DFT results

r²SCAN+rVV10 gives Cs2Mn3Te4 (space group Ibam) a max. phonon frequency of 220 cm^-1, a frequency of the highest longitudinal optical (LO) mode at the Γ point of 220 cm^-1, a mean phonon frequency of 106 cm^-1, a Debye temperature from the mean phonon frequency of 203 K, a width of the widest forbidden frequency range between phonon bands of 32 cm^-1 and an E_ZPE of 19.7 meV/atom.
r²SCAN predicts that Ca2OsH6 (space group Fm-3m) has a max. phonon frequency of 1972 cm^-1, a mean phonon frequency of 793 cm^-1, a Debye temperature from the mean phonon frequency of 1521 K, a width of the widest forbidden frequency range between phonon bands of 781 cm^-1, an E_ZPE of 147.5 meV/atom and an isochoric specific heat capacity (298 K) of 0.397 J/(g K).
r²SCAN gives Ga2AlN3 (space group Imm2) a max. phonon frequency of 815 cm^-1, a frequency of the highest longitudinal optical (LO) mode at the Γ point of 815 cm^-1, a mean phonon frequency of 458 cm^-1, a Debye temperature from the mean phonon frequency of 879 K, a width of the widest forbidden frequency range between phonon bands of 75 cm^-1 and an E_ZPE of 85.2 meV/atom.
r²SCAN gives manganese thiogallate (MnGa2S4) (space group P-42m) a max. phonon frequency of 391 cm^-1, a frequency of the highest longitudinal optical (LO) mode at the Γ point of 389 cm^-1, a mean phonon frequency of 224 cm^-1, a Debye temperature from the mean phonon frequency of 429 K, a width of the widest forbidden frequency range between phonon bands of 20 cm^-1 and an E_ZPE of 41.6 meV/atom.
r²SCAN+rVV10 predicts that In2SeS2 (space group I41md) has a max. phonon frequency of 354 cm^-1, a mean phonon frequency of 175 cm^-1, a Debye temperature from the mean phonon frequency of 335 K, a width of the widest forbidden frequency range between phonon bands of 44 cm^-1, an E_ZPE of 32.5 meV/atom and an isochoric specific heat capacity (298 K) of 0.309 J/(g K).
r²SCAN gives LaZnPO (space group R-3m) a max. phonon frequency of 516 cm^-1, a frequency of the highest longitudinal optical (LO) mode at the Γ point of 516 cm^-1, a mean phonon frequency of 220 cm^-1, a Debye temperature from the mean phonon frequency of 422 K, a width of the widest forbidden frequency range between phonon bands of 11 cm^-1 and an E_ZPE of 40.9 meV/atom.
r²SCAN gives Ag2PdRuF8 (space group P-1) a max. phonon frequency of 622 cm^-1, a frequency of the highest longitudinal optical (LO) mode at the Γ point of 618 cm^-1, a mean phonon frequency of 244 cm^-1, a Debye temperature from the mean phonon frequency of 468 K, a width of the widest forbidden frequency range between phonon bands of 12 cm^-1 and an E_ZPE of 45.4 meV/atom.
r²SCAN predicts that ζ-niobium(V) oxide has a max. phonon frequency of 973 cm^-1, a frequency of the highest longitudinal optical (LO) mode at the Γ point of 973 cm^-1, a mean phonon frequency of 384 cm^-1, a Debye temperature from the mean phonon frequency of 737 K, a width of the widest forbidden frequency range between phonon bands of 0 cm^-1 and an E_ZPE of 71.4 meV/atom.
r²SCAN gives GaRhF6 (space group R-3) a max. phonon frequency of 653 cm^-1, a frequency of the highest longitudinal optical (LO) mode at the Γ point of 650 cm^-1, a mean phonon frequency of 325 cm^-1, a Debye temperature from the mean phonon frequency of 623 K, a width of the widest forbidden frequency range between phonon bands of 68 cm^-1 and an E_ZPE of 60.4 meV/atom.
r²SCAN predicts that CrB-type SrGe (space group Cmcm) has a max. phonon frequency of 193 cm^-1, a mean phonon frequency of 119 cm^-1, a Debye temperature from the mean phonon frequency of 228 K, a width of the widest forbidden frequency range between phonon bands of 18 cm^-1, an E_ZPE of 22.1 meV/atom and an isochoric specific heat capacity (298 K) of 0.302 J/(g K).
r²SCAN predicts that LiScSiO4 (space group Pnma) has a max. phonon frequency of 1085 cm^-1, a frequency of the highest longitudinal optical (LO) mode at the Γ point of 1085 cm^-1, a mean phonon frequency of 448 cm^-1, a Debye temperature from the mean phonon frequency of 859 K, a width of the widest forbidden frequency range between phonon bands of 141 cm^-1 and an E_ZPE of 83.2 meV/atom.
r²SCAN predicts that Ca2Zn2As3 (space group C2/m) has a max. phonon frequency of 254 cm^-1, a mean phonon frequency of 150 cm^-1, a Debye temperature from the mean phonon frequency of 288 K, a width of the widest forbidden frequency range between phonon bands of 0 cm^-1, an E_ZPE of 27.9 meV/atom and an isochoric specific heat capacity (298 K) of 0.382 J/(g K).